DFT results

When MoCl5 adsorbed on a full inhibitor layer of trimethoxy(propyl)silane (bound by Si(nPr)(OMe)3 + H* → SiC5H13O2* + CH4O; 2.8 per nm²) on amorphous SiO2 with 4.1 OH per nm² (1.45 nm² cell) is calculated with transition-state theory on HSE06-D3(BJ)//r²SCAN+rVV10 (remark: not checked against measurements; one patch of a glass that a learned potential made; the slab has a lower form; with estimated vibrations), the log10 of the rate constant of molecular desorption in s⁻¹ (250 °C) is 11.9 and the log10 of the rate constant of molecular desorption in s⁻¹ (400 °C) is 13.0.
We ran transition-state theory on HSE06-D3(BJ)//r²SCAN+rVV10 on bis(ethylcyclopentadienyl)ruthenium adsorbed on a full inhibitor layer of (dimethylamino)trimethylsilane (bound by SiMe3(NMe2) + H* → SiC3H9* + C2H7N; 2.0 per nm²) on β-Si<sub>3</sub>N<sub>4</sub>(0001) with mixed OH/NH termination (6.0 and 6.0 groups per nm², respectively) (surface cell area 1.50 nm²) (remark: not checked against measurements; the slab has a lower form; with estimated vibrations) and found that its log10 of the rate constant of molecular desorption in s⁻¹ (150 °C) is 11.3 and its log10 of the rate constant of molecular desorption in s⁻¹ (250 °C) is 12.6.
When bis(ethylcyclopentadienyl)ruthenium adsorbed on a full inhibitor layer of (dimethylamino)trimethylsilane (bound by SiMe3(NMe2) → SiC5H14N* + ½ H2; 1.9 per nm²) on clean Ru(0001) (surface cell area 1.57 nm²) is calculated with transition-state theory on optB88-vdW//r²SCAN+rVV10 (remark: not checked against measurements; with estimated vibrations), the log10 of the rate constant of molecular desorption in s⁻¹ (150 °C) is 9.8, the log10 of the rate constant of molecular desorption in s⁻¹ (250 °C) is 11.4 and the log10 of the rate constant of molecular desorption in s⁻¹ (350 °C) is 12.5.